Task: estimate the DD-PBE0 on HSE06 geometries result for the Be-C pair (Be(Al)–C(N)) in wurtzite AlN (charge -1, spin 1/2, about C3v symmetry, nucleus: Al with 4 N at 1.88 to 1.90 Å, 4.32 Å from the atom with the most spin, mean of 6 alike) (remark: the isotropic part lacks core polarization).
Answer: ²⁷Al isotropic hyperfine coupling constant 1.04 MHz and b(²⁷Al) = (A_∥ − A_iso)/2 0.33 MHz